Formula & Symmetry & System & Theory & Remark & Result \\
\hline
(10$\bar{1}$) V$_2$Se$_3$ surface & P2$_1$/m, #11 & terminated by Se over Se and VSe & r²SCAN & - & outer atoms move out from slab middle (Se) 0.02 Å \\
UAl2 & Fd-3m & (100) surface, ending in half a plane of U over 2 Al & r²SCAN & - & outer atoms move out from slab middle (U) -0.17 Å \\
(021) C$_{14}$H$_{18}$O$_{12}$S$_2$Zn surface & P$\bar{1}$, #2 & terminated by H (out of C$_2$HO$_3$) over H (out of 3 H), O, 3 H, 2 H (out of 3 H), C$_2$O$_3$ (out of C$_2$HO$_3$) and C$_2$HO, from the bulk band edges & HSE06 & - & ionization potential 6.55 eV \\
(001) Zr$_3$Ge surface & P4$_2$/n, #86 & terminated by Zr over Zr and ZrGe & r²SCAN & - & surface energy 1.91 J/m² \\
Mg2Cd2TeSe3 & C2 & In on Cd's site, in the growth that favours it most & r2SCAN+rVV10 with HSE06 band edges & further charges may be stable & formation energy with Fermi level at valence band top (charge +1) -1.32 eV; formation energy with Fermi level at valence band top (charge -1) 3.21 eV \\
Hg$_2$ZnS$_3$ & Cmc2$_1$, #36 & zinc-site lithium (Li$_{Zn}$) & r2SCAN with HSE06 band edges & - & transition level above valence band (+1/-1) 0.31 eV; transition level below conduction band (+1/-1) 0.95 eV \\
WNiP & P-62m & (10-10) surface, ending in half a plane of WNiP over Ni & r²SCAN & - & work function 4.40 eV \\
Ca0.492Sr0.508O & Fm-3m & random alloy & HSE06 & - & calculated band gap with spin-orbit coupling 4.97 eV; calculated least direct gap 5.20 eV; calculated gap bowing 0.22 eV \\
silicon & - & zinc–nickel complex (Zn$_{Si}$–Ni$_{i}$) & HSE06 & - & transition level above valence band (0/-1) 0.63 eV; transition level below conduction band (0/-1) 0.52 eV \\
(101) SrCuF$_4$ surface & I4/mcm, #140 & terminated by F over Cu, from the bulk band edges & HSE06 & - & ionization potential 9.00 eV \\
ordered In$_{0.125}$Al$_{0.875}$N & Cm, #8 & nitrogen vacancy (V$_{N}$), Wyckoff site 4b, x = 0.03, y = 0.27, z = 0.19, at equilibrium with the host's decomposition phases & r2SCAN with HSE06 band edges & further charges may be stable & formation energy with Fermi level at valence band top (charge +3) -0.12 eV; formation energy with Fermi level at valence band top (charge +2) 0.07 eV; formation energy with Fermi level at valence band top (charge +1) 0.59 eV; formation energy with Fermi level at valence band top (charge 0) 4.38 eV; formation energy with Fermi level at valence band top (charge -1) 8.84 eV; formation energy with Fermi level at valence band top (charge -2) 13.69 eV \\
ordered Hf$_{0.5}$Zr$_{0.5}$O$_2$ & Pc, #7 & tantalum–vacancy complex (Ta$_{Hf}$–V$_{O}$), alloy in an ordered configuration & HSE06 & some electrons of Ta_Hf–v_O(-5) may be the host's own; Ta_Hf–v_O(-5) may not be converged & metastable transition level above valence band (-4/-5) 5.48 eV; metastable transition level below conduction band (-4/-5) 0.10 eV \\
Fe3(PO4)2·8H2O & C2/m & (20-1) surface, ending in 2 H over 2 O, 2 H, 2 O and P, from the bulk band edges & HSE06 & - & ionization potential 4.78 eV \\
BrH$_{2}$U & R$\bar{3}$m & - & r2SCAN+rVV10 & - & formation energy -0.91 eV per atom \\
YBiSe3 & P21/m & interstitial H, in the growth that favours it most & r2SCAN+rVV10 with HSE06 band edges & - & formation energy with Fermi level in mid gap 1.45 eV \\
dicalcium aluminate & Fmmm, #69 & oxygen-site nitrogen (N$_{O}$), Wyckoff 16n, x = 0.22, y = 0, z = 0.11, optimum growth conditions for this defect to form & r2SCAN with HSE06 band edges & - & formation energy with Fermi level at valence band top (charge +1) 1.42 eV; formation energy with Fermi level at valence band top (charge 0) 2.16 eV; formation energy with Fermi level at valence band top (charge -1) 4.23 eV \\